Li adatom on free-standing monolayer h-BN by HSE06 (remark: not checked against measurements) -> binding energy of the free neutral atom to the sheet (positive if bound) 0.01 eV
TiSi2 (Cmcm), F migration by the interstitial mechanism, in the slowest direction, along [010] by r²SCAN + harmonic transition-state theory (remark: not checked against measurements; most of the impurity would be trapped at vacancies, so a measured diffusivity would be lower) -> common logarithm of the diffusion constant in m² s⁻¹ at 100 °C -15.5, common logarithm of the diffusion constant in m² s⁻¹ at 400 °C -11.2, common logarithm of the diffusion constant in m² s⁻¹ at 800 °C -9.2, Arrhenius activation energy Ea of diffusion at 400 °C 0.72 eV, log10 of the diffusion pre-exponential factor D0 (m²/s) at 400 °C -5.8
OH adsorbed on amorphous Si2N2O with 1.7 NH2, 3.4 OH and 3.4 NH per nm², coverage 0.85 per nm², intact by r²SCAN+rVV10 (remark: one small patch, and a learned potential made the glass; the surface is metastable, as it has a lower form; a bond of the surface opens) -> deformation energy of the substrate 4.26 eV, molecular deformation energy on adsorption 0.00 eV, ΔE_int of the deformed adsorbate and slab -6.75 eV, adsorption energy contribution from nonlocal vdW correlation -0.11 eV, ΔZPE of adsorption 0.17 eV, largest harmonic wavenumber of the adsorbed species 3642 1/cm
InIrLi2 (F-43m) by RPBE -> unit-cell edge length a 6.375 angstrom
bare W(100), one impact of a neutral 25 eV He atom, incident along the normal, on a line that passes 0.53 Å from W at the top and 1.73 Å from W 1.5 Å below the top, slab at 0 K, depths below the host's highest atom, negative above it by r²SCAN molecular dynamics (remark: one trajectory, not a mean) -> E_kin of the projectile at 0.4 fs 24.97 eV, E_kin of the projectile at 2.2 fs 24.91 eV, E_kin of the projectile at 4.1 fs 24.76 eV, E_kin of the projectile at 6 fs 23.63 eV, E_kin of the projectile at 8.5 fs 5.86 eV, E_kin of the projectile at 11.1 fs 20.90 eV
GaInZnO4 (R3m), tantalum incorporated on the indium sublattice (Ta_In), modeled as ordered, q = +2 defects at 1E20/cm³, no phonon scattering by electrons or holes by r²SCAN + T-matrix and Boltzmann transport (remark: this method missed its lab check on dopants that give free carriers; the real, disordered material conducts heat much less well) -> avg. phonon-defect scattering rate (ΔM only, f = 0.5 THz) 0.0052 ns⁻¹, avg. phonon-defect scattering rate (ΔM only, f = 1 THz) 0.090 ns⁻¹, avg. phonon-defect scattering rate (ΔM only, f = 1.5 THz) 0.62 ns⁻¹, avg. phonon-defect scattering rate (ΔM only, f = 2 THz) 4.8 ns⁻¹, avg. phonon-defect scattering rate (ΔM only, f = 3 THz) 14 ns⁻¹, avg. phonon-defect scattering rate (ΔM only, f = 4 THz) 26 ns⁻¹
Si-I, yttrium at an interstitial site (Y_i), charge 0, spin 3/2, about Td symmetry, nucleus: Y with 10 Si at 2.56 to 2.84 Å, part of the defect and with the most spin by HSE06 (remark: hardly checked against measurements for such a metal; the ground state is unsure; probably depends on the cell's size; the orbital term is left out, and may be large; the isotropic part lacks core polarization) -> yttrium-89 principal hyperfine coupling closest to zero 0.62 MHz, intermediate-magnitude principal value of the ⁸⁹Y hyperfine tensor 0.62 MHz, ⁸⁹Y hyperfine A-tensor eigenvalue of largest magnitude 0.62 MHz
bare Cu(111) versus methylated amorphous SiO2 (a model of SiOCH), with 2.8 Si-CH3 and 1.4 OH per nm², initial uptake of RuO4 after the inhibitor aniline (100 Pa; a layer with a one-molecule gap in each cell wherever it stays), precursor at 10 Pa by transition-state theory on r²SCAN+rVV10 (no better than guessing on published processes) (remark: this method missed its lab check on sticking probabilities; first steps on ideal surfaces, not a film's selectivity; one patch of a glass that a learned potential made; the slab may have a lower form; this approach missed its lab check on selectivity; uptake on Cu(111) is rough; uptake on SiOCH is rough) -> log10 of the ratio of the uptake rate on Cu(111) to that on SiOCH at 150 °C 5.9, log10 of the ratio of the uptake rate on Cu(111) to that on SiOCH at 250 °C 4.9, log10 of the ratio of the uptake rate on Cu(111) to that on SiOCH at 350 °C 10.2
single Zn atom on freestanding pristine monolayer MoSe2 in the 1H phase, in its adsorbed configuration by r²SCAN+rVV10 -> Bader charge of Zn 0.07 e, Hirshfeld-partitioned spin magnetization on Zn 0.00 μ_B, net spin magnetization 0 μ_B, minimum Zn–Se separation 3.33 angstrom
zinc blende GaAs, hydrogen at an interstitial site (H_i), charge -1, C3v symmetry, local vibrational mode: the 2nd highest of 2, a bend or wag of H across its bond to Ga, 2-fold degenerate by r2SCAN -> fraction of the mode's kinetic energy localized on the defect's H atom 0.99
free-standing (001) slab of monoclinic (P21/c) ZrO2 with 6 cation layers, 1 O per face in a 27 Å² surface unit cell, each replaced with 2 F by r²SCAN+rVV10 (remark: not checked against measurements; the k-mesh can miss a band edge) -> depth of the bulk conduction band minimum below the mean vacuum level of the two faces 3.57 eV
β-Ga2O3 (C2/m), vacancy of O, on the O site with 3 Ga neighbours at a mean 1.87 Å, net spin 1 μB at charge +1 and 0 μB at charge 0, in a metastable form at charge +1 by HSE06 + one-dimensional multiphonon theory (remark: one charge is never the lowest (negative U); such values missed their lab check badly, and real capture can be far faster) -> direct multiphonon electron capture cross-section at 300 K, charge state +1 3.9e-14 cm², direct multiphonon electron capture cross-section at 150 K, charge state +1 2.5e-14 cm², direct multiphonon electron capture cross-section at 450 K, charge state +1 5.9e-14 cm², nonradiative electron capture coefficient at 300 K, direct multiphonon emission, for a center initially in charge state +1 8.8e-07 cm³/s, Ea of the electron capture cross section around 300 K, defect initially in charge state +1 0.03 eV
amorphous multicomponent oxide with In, Ga and Zn cations in a mole ratio of 2:3:1, In atom (bonded to 5 O; 3.34 Å from the defect) at an O vacancy holding one H (charge +1; as H on metal; the missing O was bonded to 2 In and 1 Ga; nearest metals Ga at 1.7 Å, In at 2.1 Å, In at 3.3 Å, In at 3.5 Å and Ga at 3.6 Å) by HSE06 on r²SCAN geometries (remark: such values missed their lab check, which had only other elements; a learned potential made the glass) -> C_Q(¹¹⁵In) 367 MHz
beta-Si3N4, phosphorus incorporated on the silicon sublattice (P_Si), Cs-symmetric defect, net charge -1 by r2SCAN (remark: further local modes may be missing) -> interatomic distance d_P–N from the defect P, averaged over 3 adjacent N atoms 1.755 angstrom, net integrated spin magnetization 0 μ_B
process SnHI(g) + e⁻ → SnI(g) + H⁺(g) + 2e⁻ by B2GP-PLYP-D3(BJ)//ωB97X-D3(BJ) (remark: not checked against measurements) -> thermochemical onset at 0 K 15.95 eV
non-crystalline SiO2 with 4.1 surface OH groups per square nanometer, reaction O-H* + Mo(C6H6)2 → O-Mo(C6H6)(C6H6·H)*, 1.45 nm² supercell, gas pressure 10 Pa by transition-state theory on optB88-vdW//r²SCAN+rVV10 (remark: r2SCAN+rVV10 missed its lab check on sticking probabilities; a lower path may exist; a structure isn't fully relaxed; one patch of a glass that a learned potential made; the product can fall back, so it assumes a further step that takes 1 s; the slab has a lower form) -> lg(r_net / s⁻¹) per site, competing pathways excluded, T = 150 °C 0.4, lg(r_net / s⁻¹) per site, competing pathways excluded, T = 250 °C -2.0, lg(r_net / s⁻¹) per site, competing pathways excluded, T = 350 °C -4.0, lg(r_net / s⁻¹) per site, competing pathways excluded, T = 450 °C -5.3
gas-phase reaction NH3 + Si(OCH3)(OSiH3)3 → Si(OH)(OSiH3)3 + CH3NH2, second reactant: a molecular model of a methoxy group; surface modeled: silica by PBE0-D3(BJ)//ωB97X-D3(BJ) (remark: not checked against measurements) -> enthalpy of reaction at 298 K -10.5 kJ mol⁻¹
bare cubic TaN(100), distorted, C atom (bonded to O and 2 C) of intact adsorbed hexafluoroacetylacetone (enol), coverage 0.65 per nm² by PBEsol ΔSCF on r²SCAN+rVV10 geometries (remark: its lab check passed, but had no case like this; the thin slab distorts; the surface is metastable, as it has a lower form; the slab is probably too thin, so it may be 0.4 eV off) -> C 1s core-level binding energy relative to EF (calibrated against one experimental peak) 286.50 eV
amorphous In-Ga-Zn oxide (In:Ga:Zn = 3:1:2), O atom (bonded to 3 In and 1 Zn at 1.91 to 2.29 Å), defect-free, quenched sample 3 by r²SCAN with semicore states (remark: such values missed their lab check; a learned potential made the glass) -> ¹⁷O C_Q -1.67 MHz
PCl3 on bare alpha-Al2O3(0001), molecular adsorption, coverage 0.73 nm⁻² by r²SCAN+rVV10 (remark: at best metastable, as a reacted form is lower in r2SCAN+rVV10) -> sum of the net atomic Bader charges over the adsorbate 0.00 e, VL shift upon adsorption -0.41 eV
amorphous HfO2 with 6.7 OH per nm², reaction Ti(NMe2)4 → Ti(NMe2)3* + NMe2* (Ti(NMe2)4 = tetrakis(dimethylamido)titanium), 1.19 nm² cell by optB88-vdW//r²SCAN+rVV10 (remark: r2SCAN+rVV10 missed its lab check on barriers; a lower path may exist; one patch of a glass that a learned potential made) -> ETS − E(separated reactants) -0.66 eV
anatase TiO2 with 1 In for Ti and 1 Cl for O in 8 formula units, lowest arrangement found, stress-free, space group P1, the ideal anatase cell's axes a ≤ b by PBEsol on r²SCAN+rVV10 geometries (remark: not checked against measurements; functionals give different forms of the anatase cell) -> mean Born dynamical charge of indium in the a direction 3.82 e, ⟨Z*bb⟩ of In 3.24 e, mean Z*cc(In) 3.83 e, mean Born dynamical charge of titanium in the a direction 6.07 e, ⟨Z*bb⟩ of Ti 4.95 e, mean Z*cc(Ti) 5.22 e
gaseous Rh(Me-amd)(CO), name: carbonyl(N,N'-dimethylacetamidinato)rhodium by ωB97X-D3(BJ) -> Hirshfeld partial charge on rhodium 0.21 e, Hirshfeld charge on the N,N'-dimethylacetamidinato ligand -0.09 e, Hirshfeld partial charge on the carbonyl (CO) ligand -0.12 e
monoclinic Hf0.5Zr0.5O2 (P21/c) with uncompensated O vacancies on 3.12% of O sites, epitaxial constraint: polar phase (111), biaxial strain 0%, orientation of lowest energy for this phase, 1 SQS, Hf16Zr16O62 by r²SCAN+rVV10 (remark: the monoclinic phase is strongly distorted) -> mean Hf charge state from Bader partitioning, positive for electron loss 2.73 e, mean Zr charge state from Bader partitioning, positive for electron loss 2.54 e, mean O charge state from Bader partitioning, positive for electron loss -1.36 e